First-principles data

A neutral H interstitial in Pt9NiSi5 in I-4m2 (30-atom cell) was studied in PBEsol+DMFT, where its maximum PM-phase persistent d-shell moment equals 0.090 Bohr magnetons and its maximum equal-time d-shell moment equals 0.983 Bohr magnetons.

HfZrTi2N4 in No. 166 was studied in PBEsol+DMFT, where its maximum PM-phase persistent d-shell moment equals 0.094 Bohr magnetons and its maximum equal-time d-shell moment equals 1.430 Bohr magnetons.

Within PBEsol+DMFT, NbPd3 in No. 194 is found to have a maximum PM-phase persistent d-shell moment of 0.187 Bohr magnetons, a maximum equal-time d-shell moment of 1.774 Bohr magnetons and a quasiparticle mass enhancement 1/Z of 1.146.

Within PBEsol+DMFT, a Co atom occupying an Ir lattice site in Hf2MnIr in No. 225 (sublattice concentration 1/8) is found to have a maximum PM-phase persistent d-shell moment of 0.613 Bohr magnetons and a maximum equal-time d-shell moment of 1.751 Bohr magnetons.

Within PBEsol+DMFT, MoVSeTe3 in No. 12 is found to have a maximum PM-phase persistent d-shell moment of 0.483 Bohr magnetons, a maximum equal-time d-shell moment of 1.941 Bohr magnetons and a quasiparticle mass enhancement 1/Z of 1.347.

Within PBEsol+DMFT, a Zr atom occupying a Ni lattice site in spinel nickel germanate (sublattice concentration 1/8) is found to have a maximum PM-phase persistent d-shell moment of 1.904 Bohr magnetons and a maximum equal-time d-shell moment of 1.938 Bohr magnetons.

A neutral Zn vacancy (14-fold site) in HfCo4Zn8 in C2/m (26-atom cell) was studied in PBEsol+DMFT, where its maximum PM-phase persistent d-shell moment equals 0.554 Bohr magnetons and its maximum equal-time d-shell moment equals 1.434 Bohr magnetons.

A neutral F vacancy defect (next to 2 Mn) in MgMn2P2O8F2 in No. 1 (30 atoms per supercell) was studied in PBEsol+DMFT, where its maximum PM-phase persistent d-shell moment equals 4.845 Bohr magnetons and its maximum equal-time d-shell moment equals 4.860 Bohr magnetons.